Simulation summary

Crystal, Case, Functional, Remark, Result
c-indium oxide, "nearest-neighbor Mo(In)–Oᵢ pair, in its lowest form at each charge", HSE06, an unsure charge correction; not checked against measurements, "defect relaxation volume in charge state +3 at E_F = E_VBM 6.9 Å^3; trace of the relaxation volume tensor for q = +3, E_F at the CBM 24.7 Å^3"
perovskite SrTiO₃ with 1 Sr replaced by Ca and 1 Ti by Hf in a supercell of 8 formula units, "one quasi-random cell, stress-free, space group P1, pseudocubic axes a ≤ b ≤ c", LDA, not checked against measurements; the perovskite cell's tilts and polarity may come from its cation order; omits the quantum motion that keeps real SrTiO3 non-polar; includes local shifts around the defects, polar displacement parallel to a averaged over titanium sites 0.042 Å; mean Ti polar displacement along the b axis 0.061 Å; average c-axis polar displacement of titanium atoms 0.022 Å